When Ga–O bond scission in Ga(OH)2(H2O)–OSn(OH)3 (cluster model of In-, Ga-, Zn- or Sn-based oxides like IGZO or ITO) by H3PO4 in water (3 further explicit waters, etchant at 1 mol/L, a path on which the metal first binds the new group) is calculated with LC-ωPBE-D3(BJ)/SMD//B3LYP-D4 (remark: this method missed its lab check; rough, as its top isn't a saddle; the metal has fewer neighbors than in many solids, so may react far more easily than its film; the metal may hold too few waters; ωB97M-V's barriers on metals are below measured ones; forms with a further bridge, which can be much lower, were left out), the ΔG‡(25 °C, largest rise from reactants or any earlier minimum) is 35.5 kJ mol⁻¹ and the log10 k (Eyring, per bond, k in s⁻¹, 25 °C, 1 M etchant) is 6.6.
We ran ωB97M-V//ωB97X-D3(BJ) on InO(OH)⁻(g) → In(OH)⁻(g) + O(g) (remark: not checked against measurements) and found that its D(0 K) is 3.81 eV.
We ran optB86b-vdW on a 3-layer stack of WSi2N4 in AbBcBbA BaAcAaB AbBcBbA stacking (sites lettered from the bottom, anions in capitals) (remark: not checked against measurements) and found that its E_VBM − E_vac (top side) is -5.240 eV and its conduction band edge E_c relative to the vacuum level on the upper side is -3.234 eV.
When N2(a) → 2 N(a) over Rh(111) predosed with O to 9.9 atoms/nm² (1.01 nm² cell) is calculated with optB88-vdW//rev-vdW-DF2 (remark: the same calculation in rev-vdW-DF2 missed its lab check on clean surfaces' barriers; the barrier may be too high, as the path starts above the reactants' lowest state; the layer rearranges into a higher form than its reference, and a lower one may exist; the search may have missed a lower arrangement of the layer; it binds differently on the clean surface), the change in apparent activation energy relative to the clean surface, both measured from the gas phase is 2.09 eV.
When the etch step (*Si)2Ge(OH)2 + H2O(g) → (*Si)Ge(OH)3 + *SiH (H2O breaking the Ge-Si back bond; once the site has reacted with 1 H2O) on Si0.5Ge0.5(100)-(2×1), with one H on each dimer atom (at the Ge that starts bonded to O at 1.79, O at 1.80, Si at 2.40 and Si at 2.41 Å, whose 2.41 Å bond breaks, 1.22 nm² cell) is calculated with transition-state theory on HSE06-D3(BJ)//r²SCAN+rVV10 (remark: r2SCAN+rVV10 missed its lab check on barriers; one random arrangement of the alloy), the log base 10 of the number of barrier crossings per second per open site from the gas at 25 °C and 1 Torr is -19.7, the log base 10 of the number of barrier crossings per second per open site from the gas at 250 °C and 1 Torr is -10.5, the log base 10 of the number of barrier crossings per second per open site from the gas at 600 °C and 1 Torr is -5.5, the common logarithm of the rate coefficient in s⁻¹ for crossing the barrier from the adsorbed state at 25 °C is -16.0, the common logarithm of the rate coefficient in s⁻¹ for crossing the barrier from the adsorbed state at 250 °C is -4.0 and the common logarithm of the rate coefficient in s⁻¹ for crossing the barrier from the adsorbed state at 600 °C is 2.4.
When gaseous V(NMe2)4 (name: tetrakis(dimethylamido)vanadium) is calculated with ωB97M-V without VV10//ωB97X-D3(BJ) (remark: not checked against measurements), the α_iso (static, electronic) is 27.5 Å^3.
When C substituting for Al (C_Al) in alpha-Al2O3 (R-3c, no. 167) (charge +2, spin 1/2, about C1 symmetry, nucleus: O with 3 Al at 1.77 to 1.86 Å, 2.73 Å from the atom with the most spin) is calculated with DD-PBE0 on HSE06 geometries, the isotropic part of the ¹⁷O hyperfine tensor is -4.03 MHz, the ¹⁷O axial hyperfine parameter b with A∥ = a + 2b is -3.30 MHz, the quadrupolar coupling constant χ of oxygen-17 is 3.90 MHz and the net spin within the atom's Voronoi cell is 0.016 electrons.
We ran transition-state theory on r²SCAN-D4//PBE0-D3(BJ) with Lindemann falloff on the gas-phase reaction Sc(MeCp)3 → Sc(cyclo[C(CH2)CHCHCHCH])(MeCp) + cyclo[C(CH3)CHCH2CHCH] (remark: the same calculation in ωB97M-V missed its lab check on main-group rates; the saddle lies below the separated products; a bond opens before this saddle, over an unknown barrier) and found that its upper-limit log10 k (k in s⁻¹) at 300 °C with 100 Pa of N2 as bath gas is -1.7.
We ran DFT-LDA on vacancy-compensated Sr-doped Pca2₁ ZrO2, Sr on 3.12% of cation sites and vacancies on 1.56% of O sites ((111) film at +2% biaxial strain, one quasi-random Zr31SrO63 cell, single domain, axis 1 the long one and 3 along the polarization as counted from fluorite) (remark: not checked against measurements) and found that its d33,f along the film normal is 0.50 pm/V.
We ran DFT (r2SCAN) on an O atom (bonded to 1 In, 1 Ga and 1 Zn; 3.83 Å from the defect) at interstitial H (charge -1; as H on metal; nearest metals In at 1.8 Å, In at 2.0 Å, In at 2.9 Å, Zn at 3.0 Å and Zn at 3.0 Å) in amorphous mixed oxide of indium, gallium and zinc in the atomic proportions 1:1:2 (remark: such values missed their lab check; a learned potential made the glass; usually not the lowest form at this charge; includes a lasting rearrangement of the glass) and found that its NQCC C_Q for ¹⁷O is 5.46 MHz and its quadrupolar asymmetry is 0.22.
We ran LAK on La on Zr's site in a stack of orthorhombic Hf0.5Zr0.5O2 between TiN(111) electrodes with 5.6 more O per nm² (5.2 Å from the electrode's outer plane at interface 1, in the orthorhombic Hf0.5Zr0.5O2, at a site bonded to 7 O, 6.3×10¹³ per cm²) (remark: one site in one model; the oxide holds a little charge at the Fermi level) and found that its defect charge state in electronic equilibrium with the electrode is -1 e.
When the gas-phase ion-pair formation e⁻ + BH(CO) → B(CO)⁺ + H⁻ + e⁻ is calculated with PBE0-D3(BJ)//ωB97X-D3(BJ) (remark: not checked against measurements), the thermochemical threshold at 0 K is 12.96 eV.